According to r²SCAN, an O atom (bonded to 1 In, 2 Ga and 1 Zn; 2.88 Å from the defect) at interstitial H (charge -1; as a hydroxyl; nearest metals Ga at 2.2 Å, Ga at 2.3 Å, Ga at 2.6 Å, Zn at 2.7 Å and Ga at 2.8 Å) in amorphous InGaZnO4 (cooled at 270 K/ps) (remark: not checked against measurements; a learned potential made the glass; metals trap two of the electrons, and in HSE06 such forms are almost never as stable as charge +1; includes a lasting rearrangement of the glass; without the cell's charged background, about 0.2 eV higher per unit of positive charge; with the core hole its sign may differ) has an O 1s BE shift (initial state only) vs. mean O BE of the defect-free film of 0.33 eV and an O 1s BE shift (initial state only, same atom, defective minus pristine) of 0.19 eV.